Simulation summary

Calculations on a suspended (100)-oriented film, 0.72 nm in thickness, of triniobium aluminide (Pm-3n, cubic) (5-atomic-layer film, mixed Al–Nb termination at each surface) with RPBE on rescaled r2SCAN geometries (remark: functionals differ widely on its moments) yield a largest atomic magnetic moment of 0.00 μB.

Calculations on a free-standing 1.05 nm diameter [110] nanowire of HfN (Fm-3m) (24 atoms per repeat, as Hf12N12) with r2SCAN (remark: magnetic here, unlike the bulk, perhaps spuriously) yield a largest atomic magnetic moment of 0.46 μB, a lowest atomic magnetic moment (negative if opposed to the largest) of -0.15 μB and a net sum of the atomic magnetic moments (per 24-atom cell) of 0.63 μB.

Calculations on a freestanding [111]-oriented nanowire, 0.47 nm in diameter, of cobalt metal (Fm-3m, cubic) (10 atoms per unit cell) with RPBE on rescaled PBEsol geometries (remark: partly reconstructed from the ideal cut; a lower magnetic state may have been missed) yield a largest atomic magnetic moment of 1.93 μB, a lowest atomic magnetic moment (negative if opposed to the largest) of 1.86 μB and a net sum of the atomic magnetic moments (per 10-atom cell) of 19.00 μB.

Calculations on brittle cleavage parallel to the (111) crystallographic plane of lead monosulfide (Fm-3m, cubic) (cleaved between atomic layers 1.73 Å apart, one surface Pb-terminated and the other S-terminated) with r2SCAN (remark: may depend on the slab's thickness) yield a largest atomic magnetic moment (rigidly separated, far apart) of 0.22 μB.